First-principles data

| crystal | space group | case | theory | mean density of states in a window of roughly ±0.2 eV centred on E$_F$ [states/eV per atom] |
|---|---|---|---|---|
| NbC | F-43m | (110) surface, 6.8 Å film | GGA-PBE | 0.328 |
| ZrTiSi$_2$ | P2$_1$/m | (010) facet, t$_{film}$ = 3.7 Å | GGA-PBEsol | 0.750 |